{"formula": "a-Al2O3 (7.2 OH/nm²)", "case": "bis(ethylcyclopentadienyl)ruthenium adsorbed on a full inhibitor layer of ethanol (bound by EtOH + OH* → C2H5O* + H2O; 5.4 per nm²), less one molecule per cell,, simulation cell cross-section 1.11 nm²", "xc": "ωB97M-V//r2SCAN+rVV10", "remark": "not checked against measurements; one patch of a glass that a learned potential made; the slab has a lower form", "non-dissociative adsorption energy (negative if bound) [eV]": -0.98}